Formula & Method & Remark & DOS within ~0.4 eV of E_F [states/eV per atom] \\
\hline
L11 CuNi & DFT (LDA) & doubtful & 0.921 \\